DFT results

FeCo4 (space group C2/m), (100) surface, 3.6 Å film by GGA-PBEsol → mean distance to the nearest neighbour 2.350 Å, distance between the film's outermost nuclei 2.591 Å, shortest distance between two atoms 2.340 Å